First-principles data

Al2O3 on As-terminated GaAs(001), model's 8 Al atoms bonded to three O and one As in the amorphous Al2O3 in a stack by PBEsol on HSE06 geometries (remark: atoms' shifts narrowly missed their lab check; one small model of the interface; the frozen core made Al's shifts 12% off in test molecules) => average initial-state Al 2p core-level shift relative to the mean binding energy inside the amorphous Al₂O₃ 0.12 eV, lowest initial-state Al 2p BE shift with respect to the average line position inside the a-Al₂O₃ -0.37 eV, maximum initial-state Al 2p XPS chemical shift, measured from the mean peak position inside the amorphous Al₂O₃ 0.53 eV
amorphous Al2O3 between TiN(001) electrodes with 5.2 more O per nm², model's 28 Al atoms bonded to four O in the amorphous Al2O3 in a stack by PBEsol on r2SCAN geometries (remark: atoms' shifts narrowly missed their lab check; one small model of the interface; the stack has a lower, rebuilt form; the shift's zero is unsure by a few tenths of an eV; the frozen core made Al's shifts 12% off in test molecules) => average initial-state Al 2p core-level shift relative to the mean line in amorphous Al₂O₃ 3 to 5.5 Å from the metal -0.06 eV, minimum initial-state ΔE_B(Al 2p) relative to the mean E_B at 3–5.5 Å from the metal in amorphous Al₂O₃ -0.75 eV, highest Al 2p binding energy shift in the initial-state approximation, relative to the average binding energy in amorphous Al₂O₃ at 3–5.5 Å from the metal 0.56 eV
amorphous Al2O3 on monolayer MoS2, model's 9 Al atoms bonded to six O in the amorphous Al2O3 in a stack by PBEsol on HSE06+D3(BJ) geometries (remark: atoms' shifts narrowly missed their lab check; one small model of the interface; the frozen core made Al's shifts 12% off in test molecules) => average initial-state Al 2p core-level shift relative to the mean binding energy inside the amorphous Al₂O₃ 0.00 eV, lowest initial-state Al 2p BE shift with respect to the average line position inside the a-Al₂O₃ -0.52 eV, maximum initial-state Al 2p XPS chemical shift, measured from the mean peak position inside the amorphous Al₂O₃ 0.44 eV
a-HfO₂ between two Ti₃AlC(001) contacts, model's 8 Al atoms bonded to twelve Ti in the electrode in a stack by PBEsol on r2SCAN geometries (remark: atoms' shifts narrowly missed their lab check; one small model of the interface; the stack's own moments are left out; the frozen core made Al's shifts 12% off in test molecules) => average Al 2p core-level shift in the initial-state approximation, relative to the mean binding energy inside the electrode 0.00 eV, lower end of the range of initial-state Al 2p XPS shifts relative to the mean line within the electrode -0.06 eV, highest Al 2p binding energy shift without final-state screening, with zero at the mean line in the electrode interior 0.07 eV